Computed values

(111) L12 Cu3Pd surface [Pm-3m], outermost layer Cu3Pd, subsurface Cu3Pd by r²SCAN => surface energy 1.51 J/m²
α-alumina [R-3c], complex of a Ca atom occupying an Al lattice site and a Zn atom occupying an Al lattice site (Ca_Al–Zn_Al) by HSE (remark: the host may rearrange around Ca_Al–Zn_Al(+1)) => binding energy Eb ((Ca_Al-Zn_Al) (q = +1) from Ca_Al (q = +1) + Zn_Al (q = 0), energy cost of separating the pair) 1.01 eV
Ba3InSe4Br [I4/mcm], Br on Se's site, in the growth that favours it most by r2SCAN+rVV10 with HSE06 band edges => E_form at the VBM (q = +1) -0.90 eV, E_form at the VBM (q = -1) 3.97 eV
(110) Heusler AlZrCo2 surface, outermost layer AlZrCo2, subsurface AlZrCo2 by r²SCAN => surface energy 2.22 J/m²
Cu0.467Pd0.533RhO2 [R-3m], statistically disordered mixed crystal by r²SCAN => atomic volume 11.9 Å³/atom
cubic Cu3Y3Sb4 [I-43d], O atom occupying a Sb lattice site (O_Sb), optimal growth conditions for forming the defect by r2SCAN with HSE06 band edges => E_form at the VBM (q = +1) 3.71 eV, E_form at the VBM (q = 0) 4.01 eV, E_form at the VBM (q = -1) 4.52 eV, E_form at the VBM (q = -2) 5.32 eV, E_form at the VBM (q = -3) 6.16 eV
orthorhombic Ga2Pd5Sr [Immm], neutral Pd vacancy (V_Pd), 2d site (0.5, 0, 0.5), under Pd-rich conditions by r²SCAN => defect formation enthalpy ΔHf 1.37 eV
orthorhombic La3SbS6 [Cmc21], Sb on the S site (Sb_S), Wyckoff site 8b, x = 0.16, y = 0.24, z = 0.78, growth conditions minimizing the defect formation energy by r2SCAN+rVV10 with HSE06 band edges (remark: further charges may be stable) => midgap formation energy 1.83 eV
Zn2TeS [Cm], S vacancy, site 2a at 0.92 0 0.28, in the growth that favours it most by r2SCAN with HSE06 band edges (remark: further charges may be stable) => midgap formation energy 1.86 eV
MnPd0.25Ni0.75 [P4/mmm], statistically disordered mixed crystal by r²SCAN => mean absolute spin magnetic moment within Mn atomic spheres 3.74 μ_B
orthorhombic HgBaSe2 [Pmc21], Se on the Hg site (Se_Hg), site 2b, x/a = 0.5, y/b = 0.35, z/c = 0.84 by r2SCAN+rVV10 with HSE06 band edges (remark: further charges may be stable) => (+1/+2) defect level above the top of the valence band 0.29 eV, (+1/+2) defect level below the bottom of the conduction band 1.28 eV, (0/+1) defect level above the top of the valence band 0.53 eV, (0/+1) defect level below the bottom of the conduction band 1.04 eV, (-2/0) defect level above the top of the valence band 1.10 eV, (-2/0) defect level below the bottom of the conduction band 0.47 eV
Zr6In2N [Fm-3m], (111) surface, ending in Zr3In over N by r²SCAN => workfunction 4.01 eV